First-principles data

crystal & space group & method & a [angstrom] & lattice parameter c [angstrom] \\
\hline
Sn$_5$Ge$_5$Si$_6$ & P3m1 & r2SCAN & 4.120 & 27.51 \\